Computed values

a-In–Ga–Zn–O with cation ratio In:Ga:Zn = 3:1:2, O atom (bonded to 2 In and 1 Ga; 3.44 Å from the defect) at interstitial H (charge +1; as a hydroxyl; nearest metals Zn at 2.4 Å, Zn at 2.5 Å, Zn at 2.7 Å, Zn at 2.8 Å and Ga at 3.1 Å) | r2SCAN meta-GGA (remark: such values missed their lab check; a learned potential made the glass) | ¹⁷O quadrupolar coupling constant C_Q 3.38 MHz | EFG asymmetry parameter η 0.38